DFT-r2SCAN predicts that HfTi2AlN [P4/mmm, no. 123] has an ωp of 1.93 eV, a root-mean-square Fermi velocity of 2.00 ×10⁵ m/s, a λ × ρ0 of 30.0 ×10⁻¹⁶ Ω m², a minimum plasma frequency of 1.87 eV, a max. plasma freq. of 1.96 eV and a best-axis ρλ of 28.1 ×10⁻¹⁶ Ω m². r²SCAN shifted to the HSE06 gap predicts that TlAc(SeO3)2 [R-3, no. 148] has a RI at 589 nm (polarization ⊥ c) of 1.97 and an index of refraction for c-polarized light (589 nm) of 1.81.